Simulation summary

Within hybrid DFT (HSE06), ordered In$_{0.25}$Ga$_{0.75}$P$_{0.5}$Sb$_{0.5}$ (#115) (under biaxial strain of -3% in the (001) plane) is found to have a strain perpendicular to the (001) plane of 2.675 %.

Hg$_2$LiBSe$_4$ (#82) (under biaxial strain of +3% in the (001) plane) was studied in DFT (r2SCAN), where its strain perpendicular to the (001) plane equals -3.795 %.